First-principles data

With r²SCAN+rVV10//rev-vdW-DF2, we obtain for the reaction Ru(acac)3(g) + 9 HCOOH(g) → Ru(s) + 24 CO(g) + 39/2 H2(g) (acac: acetylacetonate) (remark: this method missed its lab check, putting depositions too far uphill) a ΔE_rxn (electronic) of 34.49 eV, a Gibbs free energy of reaction at 200 °C and 1 bar partial pressure of each gas of 6.82 eV, a Gibbs free energy of reaction at 300 °C and 1 bar partial pressure of each gas of 2.16 eV and a Gibbs free energy of reaction at 400 °C and 1 bar partial pressure of each gas of -2.53 eV.
Calculations on the reaction MoO2Br2(g) + 2 H2(g) + 2/3 NH3(g) → Mo(s) + 1/3 N2(g) + 2 HBr(g) + 2 H2O(g) with optB88-vdW//rev-vdW-DF2 (remark: this method missed its lab check, putting depositions too far uphill) yield a ΔE_rxn (electronic) of 1.49 eV, a Gibbs free energy of reaction at 200 °C and 1 bar partial pressure of each gas of 1.11 eV, a Gibbs free energy of reaction at 300 °C and 1 bar partial pressure of each gas of 1.00 eV and a Gibbs free energy of reaction at 400 °C and 1 bar partial pressure of each gas of 0.89 eV.
Calculations on the reaction Rh(CH2CHCH2)(CO)2(g) + 2 H2O(g) → Rh(s) + 2 CO2(g) + 3/2 C2H2(g) + 3 H2(g) with RPBE//rev-vdW-DF2 (remark: this method missed its lab check, putting depositions too far uphill) yield a ΔE_rxn (electronic) of 3.12 eV, a Gibbs free energy of reaction at 200 °C and 1 bar partial pressure of each gas of 0.58 eV, a Gibbs free energy of reaction at 300 °C and 1 bar partial pressure of each gas of 0.18 eV and a Gibbs free energy of reaction at 400 °C and 1 bar partial pressure of each gas of -0.23 eV.
Calculations on the reaction Ir(MeCp)(cod)(g) + 37/2 H2(g) → Ir(s) + 14 CH4(g) (cod: 1,5-cyclooctadiene) with rev-vdW-DF2 (remark: this method missed its lab check, putting depositions too far uphill) yield a ΔE_rxn (electronic) of -14.79 eV, a Gibbs free energy of reaction at 200 °C and 1 bar partial pressure of each gas of -10.08 eV, a Gibbs free energy of reaction at 300 °C and 1 bar partial pressure of each gas of -9.65 eV and a Gibbs free energy of reaction at 400 °C and 1 bar partial pressure of each gas of -9.15 eV.